Computed values

We ran r²SCAN+D4 on (P3N3Br6)(Br2) [Cm, No. 8] and found that its total magnetic moment per atom is 0.00 Bohr magnetons per atom.
When UAu2Si2 [I4/mmm] is calculated with DFT-PBE, the average volume per atom is 18.6 Å^3/atom.
When SrZn2 [I41/amd, No. 141] is calculated with DFT (r2SCAN), the crystal density is 4.77 g cm⁻³, the energy relative to the most stable decomposition products is -8 meV per atom, the cohesive energy per atom is 1.82 eV atom⁻¹ and the DOS(E_F) is 0.75 per eV per atom.
We ran DFT (r2SCAN) on K2Pb2Ge2O9 [Cmcm] and found that its total magnetic moment per atom is 0.00 Bohr magnetons per atom.
When PbNiPdF6 [Pc, No. 7] is calculated with r²SCAN+U, the crystal density is 6.06 g cm⁻³.
When EuAlO(BO3) [P-6, No. 174] is calculated with DFT (r2SCAN), the largest atom-resolved magnetic moment is 6.76 Bohr magnetons, the spontaneous magnetization is 1.03 T and the energy gain of the FM state over the most stable alternative spin configuration is 1 meV per magnetic atom.
We ran DFT (r2SCAN) on Na11Mn8(PO4)P8 [P2] and found that its average volume per atom is 18.2 Å^3/atom.
When CrReO4 [C2/m] is calculated with r²SCAN+U, the shear modulus G is 120 GPa and the Young's modulus E is 309 GPa.
We ran DFT (r2SCAN) on YPdIn2 [Cmcm, No. 63] and found that its shear modulus G is 41 GPa and its Young's modulus E is 107 GPa.
When Zr2Br3Cl [Pm, No. 6] is calculated with r²SCAN+rVV10, the calculated E_gap is 0.16 eV.
When Sc2Se3 [Fddd, No. 70] is calculated with hybrid DFT (HSE06), the calculated minimum direct energy gap is 1.39 eV. Experimentally, Sc2Se3 (Fddd) has a band gap of 2.13 eV.
We ran HSE06+D3 on SrCd2I6 [R-3m] and found that its calculated E_gap is 3.20 eV.